Simulation summary

Formula; Symmetry; Case; Functional; Remark; Result
rhombohedral GdKO2; R-3m; -; DFT-PBEsol; -; magnetic moment 1.75 μB per atom
cubic Pb3SnSeS3; Pm-3m; -; PET-MAD-S 1.6 (machine-learned potential); -; bulk modulus 54 GPa
monoclinic Cu2Ni5Co; Pm; -; DFT (LDA); doubtful: it includes the strain energy of another functional's geometry; energy of mixing from Ni3Cu and Co3Cu in the R-3m structure 5.215 meV/atom
TiMoWSnS8; P-1; -; GFN1-xTB (tight binding); doubtful: the cell and its end members may not have kept one structure; energy of mixing from TiMo2SnS8 and TiW2SnS8 in the C2/m structure -1.759 meV/atom
hexagonal WSeTe; P6_3mc; nanosheet, 2-layer slab; HSE06@PBE; doubtful; electron affinity 4.15 eV
hexagonal AlGaIn2O6; P-6m2; Pb on the In site, sublattice concentration 1/6; PBEsol+D3(BJ); doubtful: the moment doesn't fit the electron count, so bands are partly filled on this k-mesh; "calculated widest gap near the Fermi level 0.890 eV; calculated gap between filled and empty levels 0.000 eV"
monoclinic Ga4TeSe2S; Cm; -; rVV10; -; volume 26.3 Å³ per atom
monoclinic AlAuTe2; Cm; -; DFT-PBE; -; density of states within about 0.4 eV of the Fermi level 0.223 states/eV per atom
(111) alpha-Fe surface; -; 4.1 Å thick; DFT-PBE; doubtful; density of states within about 0.2 eV of the Fermi level 1.025 states/eV per atom
monoclinic Mo3ReS3Se2Te3; Cm; -; DFT-PBE; -; density of states within about 0.4 eV of the Fermi level 0.225 states/eV per atom
Li2LuCl5; I4/m; (100) surface, 12.1 Å film; DFT (LDA); -; surface energy 0.54 J/m²
tetragonal Pb2F2ClBr; P4mm; neutral O at an interstitial site, 24-atom supercell, referenced to the pure elements; SevenNet-l3i5 (machine-learned potential); -; formation energy 1.03 eV
RbC8; P6/mmm; (10-10) surface, 8.5 Å film; DFT (LDA); -; "mean distance to the nearest neighbour 1.580 Å; distance between the film's outermost nuclei 9.130 Å; shortest distance between two atoms 1.414 Å"
orthorhombic NbTa5C2N4; Imm2; -; PET-OMat-S (machine-learned potential); -; bulk modulus 292 GPa
tetragonal Ru2LaP2; I4/mmm; Co on the Ru site, sublattice concentration 1/10; DFT-PBEsol; -; "lattice constant a 3.973 Å; lattice constant c 10.75 Å; mean distance from the doped site to its 4 nearest neighbours 2.254 Å; change in volume per atom -0.629 %"
monoclinic In5P4Sb; Cm; neutral native In interstitial, 30-atom supercell, referenced to the pure elements; optB86b-vdW; doubtful: it includes the strain energy of another functional's geometry; formation energy 1.95 eV
(100) tetragonal ThOS surface; P4/nmm; 5.9 Å thick; hybrid DFT (HSE06); -; ionization energy 5.87 eV
orthorhombic TaScO4; Cmmm; neutral Sc on the Ta site, supercell of 24 atoms; DFT-PBEsol; doubtful: the moment doesn't fit the electron count, so bands are partly filled on this k-mesh; "net spin moment of the cell 0.783 μB; largest spin moment on one atom 0.081 μB"
trigonal Si3H; P-3m1; nanosheet, 1 layer thick; WC; doubtful: it includes the strain energy of another functional's geometry; formation energy 0.03 eV per atom
(100) tetragonal ZnCd2S2Se surface; I-4m2; 6.1 Å thick; HSE06@PBE; -; electron affinity 3.82 eV
trigonal Ga3AsSb2; P3m1; P on the Sb site (site 2 of 2), sublattice concentration 1/8; DFT-PBEsol; -; "lattice constant a 4.181 Å; lattice constant c 10.23 Å; mean distance from the doped site to its 4 nearest neighbours 2.408 Å; change in volume per atom -3.021 %"
SrTiNi2Sb2; R3m; neutral Ni-on-Sb antisite (4-fold site), 24-atom cell; DFT-PBEsol; -; density of states within about 0.4 eV of the Fermi level 0.429 states/eV per atom
rhombohedral Si5C2Ge3; R3m; neutral C vacancy (site 2 of 2), supercell of 30 atoms; DFT-PBEsol; -; density of states within about 0.4 eV of the Fermi level 0.223 states/eV per atom
tetragonal Al2AgCuSe4; I-4; -; PBE+D3; -; "calculated widest gap near the Fermi level 0.927 eV; calculated gap between filled and empty levels 0.927 eV"